According to DFT-PBEsol, polar o-HfO$_2$ co-doped on the cation sublattice with Al (9.38%) and V (9.38%) (at zero stress, single quasirandom Hf$_{26}$Al$_3$V$_3$O$_{64}$ supercell without domain walls, tensor axes: 1 long axis, 3 along P (P = 0 in fluorite)) (remark: not checked against measurements; functionals disagree widely) has a piezoelectric constant e33 of -0.11 C/m².
At the DFT (LDA) level, polar o-ZrO$_2$ co-doped on the cation sublattice with Ca (6.25%) and Ta (12.5%) (at zero stress, single quasirandom Zr$_{26}$Ta$_4$Ca$_2$O$_{64}$ supercell without domain walls, tensor axes: 1 long axis, 3 along P (P = 0 in fluorite)) (remark: not checked against measurements) shows a piezoelectric constant e33 of -1.39 C/m², a piezoelectric constant e31 of -1.18 C/m², a piezoelectric constant e32 of -1.60 C/m², a piezoelectric constant e15 of -0.07 C/m² and a piezoelectric constant e24 of 0.94 C/m².
At the DFT-HSE06 level, polar orthorhombic Hf$_{0.5}$Zr$_{0.5}$O$_2$ (space group 29) with cation-site Li at 6.25% and compensating O vacancies on 4.69% of the O sublattice (at zero stress, single quasirandom Hf$_{15}$Zr$_{15}$Li$_2$O$_{61}$ supercell without domain walls, tensor axes: 1 long axis, 3 along P (P = 0 in fluorite)) (remark: not checked against measurements; the polar phase is strongly distorted; functionals disagree widely) shows a piezoelectric constant e33 of -0.04 C/m².
At the DFT (LDA) level, polar orthorhombic (Pca21) Hf0.5Zr0.5O2 with Eu on 12.5% of the cation sites and compensating vacancies on 3.12% of the O sites (stress-free, one quasi-random Hf14Zr14Eu4O62 cell, single domain, axis 1 the long one and 3 along the polarization as counted from fluorite) (remark: not checked against measurements) shows a piezoelectric constant e33 of -0.98 C/m², a piezoelectric constant e31 of 0.15 C/m², a piezoelectric constant e32 of -1.10 C/m², a piezoelectric constant e15 of 0.27 C/m² and a piezoelectric constant e24 of 0.88 C/m².